First-principles data

Task: estimate the DFT (r2SCAN) result for tetragonal Al₆AuLa [P4/mmm, #123].
Answer: absorption cross section per unit volume of a small sphere in water from 400 to 700 nm 11 μm²/μm³ and absorption cross section per unit volume of a small sphere in water from 700 to 1350 nm 4.7 μm²/μm³

Task: estimate the DFT (r2SCAN) result for cubic Ir₂TiY [Fm-3m, #225].
Answer: absorption cross section per unit volume of a small sphere in water from 400 to 700 nm 15 μm²/μm³ and absorption cross section per unit volume of a small sphere in water from 700 to 1350 nm 4.8 μm²/μm³

Q: What does DFT (r2SCAN) give for orthorhombic Ba₄Cu₃Ga [Pmm2, #25]?
A: The absorption cross section per unit volume of a small sphere in water from 400 to 700 nm is 28 μm²/μm³ and the absorption cross section per unit volume of a small sphere in water from 700 to 1350 nm is 6.7 μm²/μm³.

Q: What does DFT (r2SCAN) give for hexagonal Ge₃Si₂Y₃ [P-62m, #189]?
A: The absorption cross section per unit volume of a small sphere in water from 400 to 700 nm is 13 μm²/μm³ and the absorption cross section per unit volume of a small sphere in water from 700 to 1350 nm is 4.9 μm²/μm³.

Q: What does DFT (r2SCAN) give for Ca2Ir2InAl3 [Cm]?
A: The absorption cross section per unit volume of a small sphere in water from 400 to 700 nm is 23 μm²/μm³ and the absorption cross section per unit volume of a small sphere in water from 700 to 1350 nm is 6.1 μm²/μm³.

Q: What does DFT (r2SCAN) give for tetragonal As₃Rh₄Sr₂Ti [P-4m2, #115]?
A: The absorption cross section per unit volume of a small sphere in water from 400 to 700 nm is 15 μm²/μm³ and the absorption cross section per unit volume of a small sphere in water from 700 to 1350 nm is 6.2 μm²/μm³.

Q: What does DFT (r2SCAN) give for orthorhombic Au₃La₄Ni [Pmm2, #25]?
A: The absorption cross section per unit volume of a small sphere in water from 400 to 700 nm is 25 μm²/μm³ and the absorption cross section per unit volume of a small sphere in water from 700 to 1350 nm is 6.1 μm²/μm³.

Task: estimate the DFT (r2SCAN) result for rhombohedral Mg₃Pd₂Zn₇ [R-3m, #166].
Answer: absorption cross section per unit volume of a small sphere in water from 400 to 700 nm 15 μm²/μm³ and absorption cross section per unit volume of a small sphere in water from 700 to 1350 nm 2.7 μm²/μm³